SiO2 in Imma | HSE | formation energy from the elements: -2.92 eV/atom [measured: SiO2 (alpha quartz, P3121): formation enthalpy -3.146 eV/atom (single crystal, 298.15 K)]
CsMn$_2$As$_2$ in I4/mmm | r²SCAN | formation energy from the elements: -0.62 eV/atom
BaCaPb in Pnma | HSE | formation energy from the elements: -0.72 eV/atom
CaCu$_2$O$_2$ in I4$_1$/amd | r²SCAN | formation energy from the elements: -1.54 eV/atom
V2O3F in Cmcm | r2SCAN+U+rVV10 | formation energy from the elements: -2.67 eV/atom
KBaAg$_2$O$_4$ in P4/mmm | r²SCAN | formation energy from the elements: -1.13 eV/atom
Rb3Mn2Br7 in P63 | r²SCAN | formation energy from the elements: -1.64 eV/atom
LiLa$_4$CoO$_8$ in Cmmm | r2SCAN+U | formation energy from the elements: -3.18 eV/atom
CoIr$_5$ in P4/nmm | r²SCAN | formation energy from the elements: 0.02 eV/atom
La$_2$O$_2$(SeO$_3$) in Cmc2$_1$ | r²SCAN | formation energy from the elements: -2.77 eV/atom
K$_3$FeO$_3$ in C2/m | r2SCAN+rVV10 | formation energy from the elements: -1.66 eV/atom
CoBrCl in Cc | r²SCAN | formation energy from the elements: -0.81 eV/atom
Co2VAl in Fm-3m | r²SCAN | formation energy from the elements: -0.44 eV/atom
KRu(PO4)2 in C2/m | r²SCAN | formation energy from the elements: -1.99 eV/atom
LiReO$_4$ (lithium perrhenate) in P6$_4$22 | GGA-PBE | formation energy from the elements: -1.93 eV/atom [measured: LiReO4 (phase not stated): formation enthalpy -253.4 kcal/mol (298 K)]
RbPt$_4$P in P4/n, spin-unpolarized | r²SCAN | formation energy from the elements: -0.24 eV/atom
KCa$_2$CuO$_2$Cl$_3$ in P4/nmm | r²SCAN | formation energy from the elements: -2.27 eV/atom
NaSi$_2$N$_3$ in Cmc2$_1$ | HSE | formation energy from the elements: -1.10 eV/atom
CsCuThSe$_3$ in Cmcm | GGA-PBE | formation energy from the elements: -1.37 eV/atom
La$_2$PtO$_2$ in I4/mmm | HSE | formation energy from the elements: -2.65 eV/atom
CaAl$_2$ThO$_6$ in P2$_1$/m | HSE | formation energy from the elements: -3.38 eV/atom
La2GeBr2 in P-3m1 | r2SCAN+rVV10 | formation energy from the elements: -1.74 eV/atom
CeFe4As12 in No. 204, treated as non-magnetic | r²SCAN | formation energy from the elements: -0.34 eV/atom
Mg$_2$MnAl$_2$N$_5$ in C2 | r2SCAN+rVV10 | formation energy from the elements: -1.04 eV/atom
LiMo$_2$BO$_8$ in Pc | r²SCAN | formation energy from the elements: -2.21 eV/atom
TaCoP in Pnma | DFT-LDA | formation energy from the elements: -0.98 eV/atom
Nb$_2$NiB$_2$ in P4/mbm | r²SCAN | formation energy from the elements: -0.63 eV/atom
GeH$_3$Cl (chlorogermane) in Cmc2$_1$ | r2SCAN+rVV10 | formation energy from the elements: -0.25 eV/atom
EuB4O6F2 in P-3 | r²SCAN | formation energy from the elements: -2.84 eV/atom
RuOsVO$_6$ in P4$_2$nm | r²SCAN | formation energy from the elements: -1.62 eV/atom
Cs2NaAgCl6 in I4/mmm, no spin | r2SCAN+rVV10 | formation energy from the elements: -1.58 eV/atom
CaO$_2$ (calcium peroxide) in P2/c | r²SCAN | formation energy from the elements: -2.16 eV/atom [measured: CaO2 (I4/mmm): formation enthalpy -652.7 kJ/mol, or -2.255 eV/atom (298 K)]